Calculated properties

When a Si atom (in C2H7O2Si; bonded to O and 2 C, and to O of the surface) of the adsorbed product of the step O-SiMe2(NMe2)* + H2O2 → O-SiMe2(OOH)* + HNMe2 (earlier: SiMe2(NMe2)2 binds at O-H and loses NMe2 as HNMe2) on α-cristobalite SiO2(101) with 4.9 single silanols per nm² (coverage 0.61 per nm²) is calculated with r2SCAN ΔSCF on r2SCAN+rVV10 geometries (remark: not checked against measurements; the product may have lower forms), the ΔEb(Si 2p3/2) vs. gas-phase (CH3)2Si[N(CH3)2]2 (Si bonded to 2 N and 2 C) is 1.32 eV, the initial-state part of the Si 2p3/2 shift (relative to Si bonded to 2 N and 2 C in gaseous SiMe2(NMe2)2) is 1.56 eV and the final-state (screening) part of the Si 2p3/2 shift (relative to Si bonded to 2 N and 2 C in gaseous SiMe2(NMe2)2) is -0.24 eV.